Within DFT-r2SCAN, ScCu$_5$Ga$_7$ (Imm2) is found to have an E$_{form}$ of -0.23 eV atom⁻¹.
Within DFT-r2SCAN, TlIrF$_6$ (R$\bar{3}$m) is found to have an ab-plane effective electron mass of 23 m_e and a m$_e$*[001] of 5.5 m_e.
Within DFT-r2SCAN, LaNiRuAs$_2$ (P4/nmm) is found to have an imaginary part of the interband dielectric function at 0.5 eV of 30, an imaginary part of the interband dielectric function at 0.75 eV of 31, an imaginary part of the interband dielectric function at 1 eV of 24, an imaginary part of the interband dielectric function at 1.25 eV of 21, an imaginary part of the interband dielectric function at 1.5 eV of 20 and an imaginary part of the interband dielectric function at 2 eV of 16.
Within r2SCAN+rVV10, CeBa2NaSe4 (P2/m) is found to have an energy separation to the next valence band of the same spin of 1.05 eV and an energy separation between the spin-up and spin-down valence-band maxima of 1.08 eV.
Within r2SCAN+rVV10, K$_6$OCl$_4$ (R$\bar{3}$c) is found to have a magnitude of the O quadrupole coupling constant of 0.247 MHz and a highest ν$_{NQR}$(O) of 0.074 MHz.
SrNiPdGe$_2$ (I$\bar{4}$m2) was studied in DFT-r2SCAN, where its plasma energy ħω_p equals 5.09 eV, its RMS Fermi velocity equals 5.64 ×10⁵ m/s, its interconnect figure of merit ρλ equals 11.1 ×10⁻¹⁶ Ω m², its lowest free-carrier plasma energy equals 4.96 eV, its highest plasma frequency ω$_p$ in any direction equals 5.15 eV and its ρ × λ (best axis) equals 10.2 ×10⁻¹⁶ Ω m².
ScCuZnIn (F$\bar{4}$3m) was studied in DFT-r2SCAN, where its average volume of scandium atoms by Bader partitioning equals 11.5 Å³, its average volume of copper atoms by Bader partitioning equals 17.6 Å³, its average volume of zinc atoms by Bader partitioning equals 17.6 Å³ and its average volume of indium atoms by Bader partitioning equals 20.8 Å³.
Within DFT-r2SCAN, CaPd$_4$B (Pnma) is found to have a cell volume per atom of 16.1 A^3/atom.